Computed values

[r2SCAN+rVV10//rev-vdW-DF2] reaction Ru(Me-amd)2(CO)2* → Ru(Me-amd)(CO)2* + Me-amd* on Ru(0001), Me-amd: N,N'-dimethylacetamidinate (remark: this method puts whole depositions too far uphill): reaction energy with each species adsorbed separately = -1.83 eV
[RPBE//rev-vdW-DF2] reaction Mo(OH)Cl₄* + H* → MoCl₄* + H₂O* on the Mo(110) surface (remark: this method puts whole depositions too far uphill): reaction energy with each species adsorbed separately = 0.24 eV